rev-vdW-DF2 gives the reaction CH2C(CH)CH2* + O* → CH2C(C)CH2* + OH* on Ru(10-15) a carbon-hydrogen distance in the activated complex (bond being broken) of 1.43 Å, a H-O bond length in the transition state (forming bond) of 1.37 Å, a ν_imag of the transition state (magnitude, slab frozen) of 1421 1/cm, a q_Bader(ads) at the TS of -1.41 e and a change in forward activation energy on including zero-point energy of -0.09 eV.